DFT results

1. orthorhombic HgZn$_2$O$_3$ (Fdd2), point defect Si$_\text{i}$: r²SCAN relaxation volume Ω$_{rel}$ of an interstitial silicon atom 28.7 Å3, change in total cell magnetisation on addition of one silicon atom 0.00 μB
2. monoclinic AlRuO$_4$ (P2$_1$/c), point defect Si$_\text{i}$: r²SCAN relaxation volume Ω$_{rel}$ of an interstitial silicon atom 13.3 Å3, change in total cell magnetisation on addition of one silicon atom 0.00 μB
3. orthorhombic CoAl$_4$ (Cmmm), point defect Si$_\text{i}$: r²SCAN (remark: with one Al atom pushed out of its site) relaxation volume Ω$_{rel}$ of an interstitial silicon atom 4.7 Å3
4. orthorhombic Li$_5$Sr$_2$Pd$_5$ (Pmmm), point defect Si$_\text{i}$: r²SCAN (remark: with one Li atom pushed out of its site) relaxation volume Ω$_{rel}$ of an interstitial silicon atom 7.3 Å3
5. trigonal Ir$_3$Si$_2$ (P$\bar{3}$m1), point defect Si$_\text{i}$: r²SCAN relaxation volume Ω$_{rel}$ of an interstitial silicon atom 6.6 Å3, change in total cell magnetisation on addition of one silicon atom 0.00 μB
6. B20 CoSi (P2$_1$3), point defect Si$_\text{i}$: r²SCAN relaxation volume Ω$_{rel}$ of an interstitial silicon atom 20.8 Å3, change in total cell magnetisation on addition of one silicon atom 0.00 μB
7. orthorhombic Ca$_4$Pd$_3$Cu (Pmm2), point defect Si$_\text{i}$: r²SCAN (remark: with one Pd atom pushed out of its site) relaxation volume Ω$_{rel}$ of an interstitial silicon atom 20.6 Å3
8. Mg2InSbN4 (Pmn21), interstitial Si: r²SCAN relaxation volume Ω$_{rel}$ of an interstitial silicon atom 19.5 Å3, change in total cell magnetisation on addition of one silicon atom 0.00 μB
9. monoclinic Y$_4$C$_7$ (P2$_1$/c), point defect Si$_\text{i}$: r²SCAN relaxation volume Ω$_{rel}$ of an interstitial silicon atom 11.5 Å3, change in total cell magnetisation on addition of one silicon atom 0.00 μB
10. rhombohedral Zr$_2$Al$_4$C$_5$ (R$\bar{3}$m), point defect Si$_\text{i}$: r²SCAN relaxation volume Ω$_{rel}$ of an interstitial silicon atom 1.6 Å3, change in total cell magnetisation on addition of one silicon atom 0.00 μB
11. MnP-type NiSi (Pnma), point defect Si$_\text{i}$: r²SCAN (remark: with one Ni atom pushed out of its site) relaxation volume Ω$_{rel}$ of an interstitial silicon atom 20.4 Å3
12. low-temperature Ru$_2$Ge$_3$, point defect Si$_\text{i}$: r²SCAN relaxation volume Ω$_{rel}$ of an interstitial silicon atom 13.5 Å3, change in total cell magnetisation on addition of one silicon atom 0.00 μB